Simulation summary

Crystal  Space group  System  Theory  Result
Cr₂F₂Li₃O₈P₂  P1̄, triclinic  -  r2SCAN+U  incompressibility 84 GPa
B₂C₂Ca  I4/mcm, tetragonal  -  hybrid DFT (HSE06)  volume 10.6 Å³ per atom
Al₃Mn  I4/mmm, tetragonal  (213) facet  DFT (r2SCAN)  work function φ 4.25 eV
Bi6MoO12  R-3  -  DFT (r2SCAN)  net magnetization 0.00 μB/atom